DFT results

1. SnGe2S3 [C2/m]: PBE formation energy from the elements -0.27 eV atom⁻¹